Within PBE, covellite CuS is found to have a density of states within about 0.4 eV of the Fermi level of 0.307 states/eV per atom.

Cd4Te3Se (space group Pm-3m) was studied in PBEsol (remark: doubtful), where its density of states within about 0.4 eV of the Fermi level equals 0.325 states/eV per atom.

Within optB88-vdW, the point defect C_{N} (site 1 of 3) in orthorhombic Hf3ZrN4 (space group Pmmm) (dopant: C, 12.5%) is found to have a density of states within about 0.4 eV of the Fermi level of 0.292 states/eV per atom.

The neutral point defect V_{Cl} (next to 3 Y) in a sheet of YZrCl2 (36-atom supercell) was studied in PBE (remark: doubtful), where its density of states within about 0.4 eV of the Fermi level equals 0.629 states/eV per atom.

Within PBE, the point defect Sn_{Al} (site 1 of 4) in monoclinic Al4HfZrC5 (space group Cm) (1 in every 12 substituted) is found to have a density of states within about 0.4 eV of the Fermi level of 0.101 states/eV per atom.

The point defect Ca_{Ba} in tetragonal Ba2ZrRuO6 (space group P4/mmm) (1 in every 8 substituted) was studied in r2SCAN, where its density of states within about 0.4 eV of the Fermi level equals 0.206 states/eV per atom, its spin polarisation near the Fermi level equals -78.34 %, its net spin moment of the cell equals 8.406 μB and its largest spin moment on one atom equals 1.169 μB.

Within PBEsol, WTi3Si4 (space group Pmm2) is found to have a density of states within about 0.4 eV of the Fermi level of 0.548 states/eV per atom.

Within SCAN, Nb4C3N (space group Fmm2) is found to have a density of states within about 0.4 eV of the Fermi level of 0.629 states/eV per atom.

Within LDA, hexagonal NbMoS2Se2 (space group P-6m2) (remark: doubtful) is found to have a density of states within about 0.4 eV of the Fermi level of 0.418 states/eV per atom.

Within PBEsol, rhombohedral Sn2Si2CGe3 (space group R3m) is found to have a density of states within about 0.4 eV of the Fermi level of 0.111 states/eV per atom.

Within TPSS, hexagonal TaW2N3 (space group P-6m2) is found to have a density of states within about 0.4 eV of the Fermi level of 0.462 states/eV per atom.

Within PBE, orthorhombic MoWSi2O8 (space group Immm) is found to have a density of states within about 0.4 eV of the Fermi level of 0.252 states/eV per atom, a spin polarisation near the Fermi level of 3.37 % and a largest spin moment on one atom of 0.549 μB.